Computed values

Compound	Space group	Functional	Calculated E_g,dir − E_g,fund (OT hybrid functional) [eV]
Rb2TeCl4	I4/mmm	an optimally tuned hybrid (PBE-based, with a spin-orbit correction)	0.12